Formula  Space group  Case  Method  Remark  Result
HgSbTeO6  #149  -  r2SCAN+rVV10, from the Fermi surface  -  mean plasma frequency 2.53 eV
Ac2BeO4  P21/c  (10-1) surface  DFT (r2SCAN)  -  surface energy 0.90 J/m2
Tl3BiF6  #14  wavelength: 193  hybrid DFT (HSE06)  -  refractive index at 193 nm on HSE06's bands 1.86; birefringence at 193 nm on HSE06's bands 0.218
WMo3As8Te8  #156  -  vdW-DF3-opt2  -  energy of formation -0.10 eV/atom
K2PdP2  #63  (1 1 0) slab  r2SCAN+rVV10  -  work function 1.85 eV
Cd3Zn5Br16  C2  (10-1) surface  r2SCAN+rVV10  perhaps lowered by a distortion  surface energy 0.30 J/m2
Rb2TiAl2P4  P42/mcm  -  r2SCAN+rVV10  -  bulk modulus 37 GPa
W3B2C  Cmcm  -  r2SCAN+D4  -  energy of formation 0.10 eV/atom
MgNi2O4  #10  -  r2SCAN+U  -  energy of formation -1.58 eV/atom
Yb2OsH6  #225  -  hybrid DFT (HSE06)  -  calculated least direct gap 1.96 eV
Sc6O5N  #47  (0 1 0) slab  DFT (r2SCAN)  -  surface energy 1.23 J/m2
MgHfSb2F12  #143  -  r2SCAN, static, by perturbation theory  -  powder's static d 1.59 pm/V; largest static d for like polarisations 2.18 pm/V
CoNi2Ga2Ge  Cmmm  -  DFT (r2SCAN)  -  energy of formation -0.29 eV/atom
Sc6Ti2O13  #38  (0 1 0) slab  DFT (r2SCAN)  -  surface energy 0.97 J/m2
Hf2Zr3AlSi2N  #15  -  DFT (r2SCAN)  -  calculated band gap 0.00 eV
Co4Ge3Sb6Te3  R-3  (10-11) surface, no spin  DFT (r2SCAN)  -  ionization energy 4.72 eV